Simulation summary

V_O near the a-Al₂O₃/1L-MoS₂ interface, 6.2 Å deep in the a-Al₂O₃ layer measured from interface 1, bonded to 3 Al by r²SCAN+rVV10 (remark: one site in one model; shallow levels aren't counted; a nearby site is lower; a lower state of another sort isn't counted; includes a wider rearrangement of the stack; a lower structure may be missing) -> lowest-energy charge state throughout the monolayer MoS₂ gap 2 e